1. K2HAsO4·6H2O (Cc, #9): r²SCAN with spin–orbit coupling E_g (r2SCAN+SOC) 5.06 eV
2. Cs4Y3NpTe8 (R-3m, #166): r²SCAN+rVV10 cesium 5p occupation number per atom 6.0, occupied Cs 5p band centre relative to the VBM -9.24 eV, yttrium 4d occupation number per atom 1.8, neptunium 6d occupation number per atom 2.0, neptunium 5f occupation number per atom 4.2, occupied Np 5f band centre relative to the VBM -0.56 eV
3. CsK2In3Br6 (C2/m): r²SCAN+rVV10 shifted to the HSE06 gap zero-frequency electronic refractive index 2.05, clamped-ion dielectric permittivity ε(∞) 4.19, index of refraction at 589 nm 2.15, zero-frequency electronic birefringence Δn(0) 0.051, birefringence value (Δn) at λ = 589 nm 0.054, Abbe no. 14
4. NaAmW2O8 (I-4, #82): r²SCAN shifted to the HSE06 gap refractive index at 589 nm (E ⊥ c) 1.99, refractive index n_c at 589 nm 1.95
5. RbCa2PuCl8 (P2/m, #10): r²SCAN+U mean Bader charge on rubidium atoms 0.86 e, mean Bader charge on calcium atoms 1.63 e, mean Bader charge on plutonium atoms 2.09 e, mean Bader charge on chlorine atoms -0.78 e
6. KAgCl2 (Cmcm): r²SCAN+rVV10 shifted to the HSE06 gap photon energy hν at the 1 per micron onset of direct absorption 3.82 eV, theoretical onset–gap separation (E_onset − E_gap) 0.21 eV, photon energy hν at the 10 per micron onset of direct absorption 5.30 eV, direct contribution to the absorption coefficient at 589 nm 0.00 per μm, theoretical maximum power conversion efficiency of a 0.5 μm thick solar cell from direct absorption 0.2 %
7. LaRuSi2 (P21/m): r2SCAN elastic tensor component C44 65.4 GPa, elastic tensor component C55 64.5 GPa, elastic tensor component C66 77.4 GPa, elastic tensor component C15 -14.2 GPa, elastic tensor component C25 22.0 GPa, elastic tensor component C35 -18.5 GPa
8. CeDyS3 (Pnma, #62): HSE06 (remark: 4f levels left out) theoretical E_gap 1.50 eV